DFT results

| Compound | Space group | System | Functional | Remark | Result |
|---|---|---|---|---|---|
| In4TeSeS2 | P3m1 | neutral In-on-S antisite (site 1 of 2), 32-atom cell, from the pure elements | DFT (LDA) | doubtful: it includes the strain energy of another functional's geometry | defect formation energy 2.6 eV |
| BaTi2As2O | No. 123 | sodium atom occupying a barium lattice site (Na_Ba), 1 in 4 | DFT-PBEsol | - | density of states within about 0.4 eV of the Fermi level 0.600 states/eV per atom |
| hcp Ir | P63/mmc | (10-10) surface, 9.5 Å film | MEAM (force field) | - | surface energy 2.9 J/m2 |
| (100) ordered Hf0.5Ti0.5Si surface | No. 31 | 3.7 Å film | DFT-PBEsol | - | density of states within about 0.2 eV of the Fermi level 0.726 states/eV per atom |
| Cs2HfCl6 | Fm-3m | (111) surface, 17.9 Å film | optB88-vdW | - | electron affinity 2.7 eV |
| SnSiO4 | P21212 | (010) surface, 7.4 Å film | PBE0@PBE | - | calculated smallest direct gap 4.237 eV |
| Si2GeSn | Pmma | As substituting for Sn, 12.5% As | DFT (LDA) | - | lattice constant a 4.002 Å; lattice constant b 4.034 Å; lattice constant c 11.44 Å; mean distance from the doped site to its 4 nearest neighbours 2.562 Å; change in volume per atom -0.901 % |
| (11-20) ilmenite potassium metaantimonate surface | - | 11.0 Å film | DFT-HSE06 | - | calculated smallest direct gap 3.905 eV |
| w-BN | P63mc | (11-20) surface, 8.9 Å film | DFT-r2SCAN | doubtful: it includes the strain energy of another functional's geometry | surface energy 2.4 J/m2 |
| (010) ordered Sb2Se1.5Te1.5 surface | No. 12 | 8.3 Å film | HSEsol | - | calculated smallest direct gap 1.269 eV |
| (11-20) CuPt-ordered Ga0.5Al0.5As surface | No. 160 | 10.2 Å film | DFT-r2SCAN | - | ionization energy 5.4 eV |
| (010) orthorhombic magnesium germanium nitride surface | No. 33 | 6.7 Å film | DFT (LDA) | doubtful: it includes the strain energy of another functional's geometry | surface energy 1.9 J/m2 |
| RuCoGeSi | No. 4 | - | DFT-PBEsol | - | net moment 0.2 μB/atom |
| NiCuAl2 | No. 8 | iron atom occupying a copper lattice site (Fe_Cu), 25% Fe | optB86b-vdW | - | density of states within about 0.4 eV of the Fermi level 0.357 states/eV per atom; spin polarisation near the Fermi level -12.88 %; net spin moment of the cell 0.864 μB; largest spin moment on one atom 1.047 μB |
| BaCr2As2 | No. 139 | strontium atom occupying a barium lattice site (Sr_Ba), 1 in 5 | DFT-PBE | - | density of states within about 0.4 eV of the Fermi level 0.648 states/eV per atom; net spin moment of the cell 0.000 μB; largest spin moment on one atom 2.543 μB |
| TiVO4 | Pmn21 | - | DFT-PBEsol | - | largest spin moment on one atom 0.627 μB |